First-principles data

formula  symmetry  case  theory  remark  substitutional energy [eV]
orthorhombic NbYB4  Pmmm  Hf replacing Nb, 1 in 4  DFT (PBEsol)  -  -0.6
rhombohedral ordered AlP0.5As0.5  R3m  Se replacing P, 1 in 7  DFT (PBEsol)  -  0.5
OsSb2  Pnnm  Ta substituting for Os, 1 in 8  DFT (PBEsol)  -  1.0
tetragonal ordered Ge0.25Si0.75O2  P-4  Sb replacing Si (site 2 of 2), 1 in 6  DFT (PBEsol)  doubtful  6.4
monoclinic MoHfAs4  Cm  Sb replacing As (next to 3 As, 2 Hf and 3 Mo), 1 in 24  DFT (PBEsol)  -  0.5
tetragonal MoReO6  P4/nmm  Ta replacing Re, 1 in 4  PET-OMAD-S (machine-learned potential)  doubtful  -3.1
monoclinic AlSc2YN4  P2/m  Si replacing Al, 1 in 4  PET-OMat-S (machine-learned potential)  -  2.1
hexagonal AcN  P6_3mc  Ba replacing Ac, 1 in 18  r2SCAN meta-GGA  -  2.0
rhombohedral CoSi2  R-3m  Pd replacing Co, under -1% of biaxial strain in the (111) plane, 1 in 8  PET-OMat-S (machine-learned potential)  -  0.7
rhombohedral ordered Sn0.375Si0.625  R3m  Al replacing Sn (site 1 of 3), 1 in 12  WC  doubtful: it includes the strain energy of another functional's geometry  0.2
monoclinic PtIrSi2  P2_1/m  In replacing Si (6-fold site), 1 in 16  DFT (PBEsol)  -  1.5
β-MoGe2  I4/mmm  Ti replacing Mo, 1 in 9  PET-OMat-S (machine-learned potential)  -  -0.7
epsilon-CoSi  -  Zn replacing Si, 1 in 16  DFT (PBEsol)  -  1.5
K3BaSe2Cl  P4/mmm  I substituting for Cl, 1 in 4  r2SCAN meta-GGA  -  1.1
trigonal ordered Sn0.25Si0.25Ge0.5  P3m1  B replacing Si (site 3 of 3), 1 in 9  MACE-MPA-0 (machine-learned potential)  -  1.4
cubic Ge3N4  I-43d  Al replacing Ge, 1 in 12  DFT (PBEsol)  -  -1.3